Simulation summary

Task: estimate the r2SCAN meta-GGA result for the (110) surface of DyPt3Si2 [Imma].
Answer: specific surface energy 1.15 J/m2

Q: What does r2SCAN meta-GGA give for a (110)-oriented Zr$_2$AuZn surface [Pmmn]?
A: The specific surface energy is 1.61 J/m2.

Task: estimate the r2SCAN meta-GGA result for a (21$\bar{3}$0)-oriented Sr$_3$Mg$_{16}$ surface [P6$_3$/mmc].
Answer: specific surface energy 0.74 J/m2

Q: What does DFT-LDA give for the (100) surface of ZrTaN2 [P4/mmm]?
A: The specific surface energy is 2.38 J/m2.

Q: What does r2SCAN meta-GGA give for a (101)-oriented ZrAu surface [P4/mmm]?
A: The specific surface energy is 1.53 J/m2.

Q: What does r2SCAN meta-GGA give for a (310)-oriented Ti$_2$VO$_5$ surface [C2/c]?
A: The specific surface energy is 1.35 J/m2.

Task: estimate the r2SCAN meta-GGA result for a (001)-oriented Magnéli phase V$_4$O$_7$ surface.
Answer: specific surface energy 1.12 J/m2

Task: estimate the DFT (PBEsol) result for a (01$\bar{1}$5)-oriented Ti$_5$Al$_2$C$_3$ MAX phase surface.
Answer: specific surface energy 2.34 J/m2

Task: estimate the r2SCAN meta-GGA result for a (211)-oriented Sc$_4$RhIn$_3$ surface [Im$\bar{3}$m].
Answer: specific surface energy 1.12 J/m2

Task: estimate the r²SCAN+U+rVV10 result for a (010)-oriented Ca$_2$Mo$_3$O$_8$ surface [P$\bar{1}$].
Answer: specific surface energy 1.07 J/m2

Q: What does r2SCAN meta-GGA give for the (100) surface of TiTa3Nb2 [Cmmm]?
A: The specific surface energy is 2.29 J/m2.

Task: estimate the r2SCAN meta-GGA result for a (221)-oriented Cu3Au-type TaIr$_3$ surface.
Answer: specific surface energy 3.22 J/m2

Task: estimate the r2SCAN meta-GGA result for a (107)-oriented C11b Ti$_2$Pd surface.
Answer: specific surface energy 2.07 J/m2

Q: What does r²SCAN+rVV10 give for a (112)-oriented Sr$_2$ZnMoO$_6$ surface [I4/m]?
A: The specific surface energy is 1.23 J/m2.

Task: estimate the r²SCAN+rVV10 result for a (110)-oriented Cu$_2$Ga$_2$TeSe$_3$ surface [C2].
Answer: specific surface energy 0.58 J/m2

Q: What does r2SCAN meta-GGA give for a (111)-oriented Pt$_2$Ge surface [I4/mmm]?
A: The specific surface energy is 1.36 J/m2.